Compound  Symmetry  System  Method  Remark  Result
gas-phase reaction GaH2(OMe) → GaH + MeOH  -  -  r2SCAN-D4//PBE0-D3(BJ)  not checked against measurements  enthalpy of activation at 298 K (one step) 216.8 kJ mol⁻¹
ScNi2Si2  I4/mmm  r2SCAN structure  LAK  -  Sharvin conductance per unit area through the (001) plane 0.976 ×10¹⁵ S/m²; Sharvin conductance per unit area through the (100) plane 0.737 ×10¹⁵ S/m²; Sharvin conductance per unit area through the (110) plane 0.692 ×10¹⁵ S/m²; Sharvin conductance per unit area through the (101) plane 0.782 ×10¹⁵ S/m²; Sharvin conductance per unit area through the (111) plane 0.722 ×10¹⁵ S/m²
adsorbed SiBr2I on Si-terminated tetragonal WSi2(112)  -  -  rev-vdW-DF2  -  net QTAIM charge on the adsorbate -0.28 e; work function change upon adsorption at one adsorbate per 1.24 nm² 0.31 eV; highest harmonic vibrational frequency of the adsorbate 426 cm^-1
Si-terminated NiSi2(111) slab with Mo substituted at one Si site 4.6 Å below the surface  -  structural relaxation displaces molybdenum from the site  BEEF-vdW on rescaled rev-vdW-DF2 geometries  the same calculation in rev-vdW-DF2 missed its lab check on pure metals  energy to replace one silicon atom with molybdenum using the elemental solids as reservoirs 0.59 eV
Ba–W pair (neutral atoms, isolated)  -  lowest-lying state found, rV(r)/(Z_1Z_2) in atomic units  scalar-relativistic r2SCAN  not checked against measurements  screening function at an interatomic distance of 0.4 Å 0.0582; screening function at an interatomic distance of 0.45 Å 0.0453; screening function at an interatomic distance of 0.5 Å 0.0361; screening function at an interatomic distance of 0.6 Å 0.0238; screening function at an interatomic distance of 0.7 Å 0.0160; screening function at an interatomic distance of 0.8 Å 0.0108
unsupported (010) nanosheet comprising 2 cationic layers of orthorhombic Pca21-HfO2  -  polar c axis, bare surfaces  HSE06 on r2SCAN+rVV10 geometries  this method missed its lab check; the k-mesh can miss a band edge  ionisation potential from the bulk valence band maximum averaged over the two faces 8.28 eV
amorphous Si3N4 surface with 4.3 NH2 nm⁻² and 4.3 NH nm⁻²  -  reaction C2H3O2* + H2 → AcOH + H* at a full inhibitor layer of acetic acid (bound by AcOH + NH2* → C2H3O2* + NH3; 4.3 per nm²), in-plane cell area 1.16 nm²  ωB97M-V//r2SCAN+rVV10  r2SCAN+rVV10 missed its lab check on layers' densities and losses; its edge-sharing tetrahedra may be unusually reactive; one patch of a glass that a learned potential made; the slab has a lower form  transition-state energy relative to the adsorbed state 2.23 eV; apparent activation energy relative to the separated reactants 2.11 eV; adsorbed-product state energy with respect to the isolated reactants 0.39 eV; ΔEr for non-interacting reactants going to non-interacting products 1.13 eV; product desorption energy 0.74 eV
He–Ta pair (neutral atoms, isolated)  -  unrestricted formalism, lowest electronic state obtained  scalar-relativistic r2SCAN  -  net unpaired electron count at an internuclear distance of 0.1 Å 5; net unpaired electron count at an internuclear distance of 0.125 Å 5; net unpaired electron count at an internuclear distance of 0.15 Å 5; net unpaired electron count at an internuclear distance of 0.2 Å 5; net unpaired electron count at an internuclear distance of 0.25 Å 5; net unpaired electron count at an internuclear distance of 0.3 Å 5
the MnP-type NiSi(010) / 12.3 F atoms per nm² / MnP-type NiSi(010) junction  -  listed from the bottom up, close-packed rows parallel  DFT (r2SCAN)  an idealized interface  mean Bader net charge q of the F atoms in the interfacial layer -0.89 e; smallest distance between an fluorine atom and any silicon atom 1.63 Å; smallest distance between an fluorine atom and any nickel atom 2.35 Å
gas-phase dissociative ionization e⁻ + Mo(CO)(CNMe) → Mo(CNMe) + CO⁺ + 2 e⁻  -  CNMe: methyl isocyanide  r2SCAN-D4//ωB97X-D3(BJ)  not checked against measurements; a ground state's spin is unsure  reaction threshold energy from thermochemistry at 0 K 15.56 eV
amorphous InGaZnO4  -  Ga atom (bonded to 5 O at 1.89 to 2.00 Å), sample 1, generated by quenching, no defect introduced  HSE06 on r2SCAN geometries  such values missed their lab check; a learned potential made the glass; the sign means little, as η is near 1  ⁷¹Ga QCC (C_Q) 17.6 MHz
the gas-phase reaction Mo(NMe2)4 + NH3 → Mo(NH2)(NMe2)3 + HNMe2  -  -  r2SCAN-D4//PBE0-D3(BJ)  not checked against measurements; the barrier from the reactants' complex may be much higher  Δ‡H (one step, 298 K, from separated reactants) 48.4 kJ mol⁻¹